First-principles data

| formula | case | theory | remark | segregation energy from a substitutional site in bulk Si (negative if bound) [eV] |
|---|---|---|---|---|
| Cu substituting for Si at the Σ5 (001) twist grain boundary in diamond-cubic Si | substituting on the most open Si site, charge 0, one solute atom per 1.48 nm² | r²SCAN | not checked against measurements | -0.86 |